DFT results

At the transition-state theory on r²SCAN+rVV10 level, one Sn adatom at the A step of Ag(111), the step with a square microfacet (remark: this method missed its lab check on barriers) shows a hopping rate per path along the step edge, at its foot, at 25 °C of 1.6e+07 s⁻¹, a hopping rate per path along the step edge, at its foot, at 100 °C of 1.7e+08 s⁻¹, a hopping rate per path along the step edge, at its foot, at 250 °C of 2.5e+09 s⁻¹ and a hopping rate per path along the step edge, at its foot, at 400 °C of 1.1e+10 s⁻¹.
At the r²SCAN+rVV10 level, the band of the symmetric Si-Cl stretch of Cl bonded to Si (mixed with the Si-Si stretch of SiH bonded to two Cl and Si; one mode per cell) at the reacting site after the step SiHCl3(g) → SiHCl2* + Cl* (at two neighbouring top atoms (bare Si and bare Si)) on otherwise H-covered Si(111) (1.2 nm² cell) (remark: the product may have lower forms) shows a d_avg of the bonds involved in the stretching mode of 2.051 Å, a Cartesian harmonic force constant k coupling the two atoms along their bond of 14.7 eV/Å² and a relative contribution of the named vibration to the band of 67 %.
At the LAK on r²SCAN geometries level, a Zn atom (bonded to 4 O at 1.89 to 2.01 Å) in Ga-Zn-O in the amorphous phase (Ga:Zn at. ratio 1:5) (defect-free quenched configuration #3) (remark: such values missed their lab check; a learned potential made the glass) shows a nuclear quadrupole coupling constant C_Q of ⁶⁷Zn of -20.0 MHz.
At the r²SCAN+rVV10 level, perovskite BaZrO3 with 2 Al substituting for Zr and 1 O vacancy per 8 formula units (lowest-energy ordering among those sampled, stress-free cell, SG Amm2) (remark: not checked against measurements; its symmetry isn't settled) shows an average distance from Ba to its bonded neighbors of 2.921 Å, a minimum first-shell bond length R_min of Ba of 2.853 Å, a Ba-site ECoN of 11.4, a largest deviation of Ba from its ideal lattice site of 0.05 Å, an average distance from Zr to its bonded neighbors of 2.088 Å and a minimum first-shell bond length R_min of Zr of 2.042 Å.
According to DFT-HSE06, interstitial H in amorphous In-W-O with an In/W atomic ratio of 14/1 (sample-averaged) (remark: a learned potential made the glass; not checked against measurements; the RPA puts such levels lower in energy; single trapped electrons weren't searched, and may be lower in hybrids; some of its traps are shallow in r2SCAN, and may ionise in a larger cell) has a trap depth below E_C of the (+1/-1) level, with the energetically preferred site taken for each charge of -0.86 eV.
At the HSE06 on r²SCAN+rVV10 geometries level, antipolar Pbca-HfO2 with 3.12% of the host cations replaced by silicon and 3.12% by tin (0 GPa, Hf30SiSnO64 quasirandom supercell, single configuration) (remark: not checked against measurements) shows a HOMO energy relative to the polar Pca2_1 phase, anion-aligned of 0.11 eV and a conduction band minimum relative to that of the polar Pca21 phase (aligned at the anions) of -0.04 eV.
According to r²SCAN+rVV10, a (0001) slab in vacuum with 6 cation layers cleaved from bulk wurtzite GaN (space group P6_3mc) ((2×2) surface cell, NH2⁻ on the positive face and H⁺ on the negative face, 4 of each added per 35 Å²) (remark: not checked against measurements) has an interlayer relaxation between cation layers 1 and 2 relative to the bulk (numbered from the positive polar surface) of 0.3 %, an interlayer relaxation between cation layers 2 and 3 relative to the bulk (numbered from the positive polar surface) of 0.5 %, an interlayer relaxation between cation layers 3 and 4 relative to the bulk (numbered from the positive polar surface) of 0.5 %, an interlayer relaxation between cation layers 4 and 5 relative to the bulk (numbered from the positive polar surface) of 0.5 % and an interlayer relaxation between cation layers 5 and 6 relative to the bulk (numbered from the positive polar surface) of 0.8 %.
According to r²SCAN-D4/SMD//B3LYP-D4, the aqueous cleavage of the Si-N bond of Si(NH2)2(OH)-NHSiH3 (a cluster model of silicon nitride) by HF (no further explicit waters, etchant at 1 mol/L, associative path) (remark: this method missed its lab check) has a Gibbs free energy of the product complex relative to the separated reactants at 25 °C of -73.2 kJ mol⁻¹.